Computed values

α-bismuth(III) selenide, substitutional Co impurity at the Bi site (CoBi), on 1 of 14 sublattice sites by r²SCAN (remark: doubtful: it includes the strain energy of another functional's geometry) -> substitution energy 1.52 eV
4H-SnS2 (P63mc), Bi substituting for S (site 2 of 2), 1 in 16 by HSE06+D3(BJ) -> substitution energy 2.52 eV
zircon-type LuVO4 (I41/amd), In substituting for V, 1 in 6 by SOGGA11 (remark: doubtful: it includes the strain energy of another functional's geometry) -> substitution energy 9.43 eV
Ta6Nb2CN3 (P2/m), Sb substituting for Nb, 1 in 4 by HSE -> substitution energy 4.29 eV